Simulation summary

Compound; Space group; Functional; Modulus of elasticity in shear [GPa]; Elastic modulus [GPa]; measured
BaLa4Si3O13; P63, no. 173; r²SCAN; 54; 140; -
BaMoO3; P4/mmm, no. 123; r2SCAN+U; 97; 244; BaMoO3 (cubic perovskite, Pm-3m): shear modulus = 94 GPa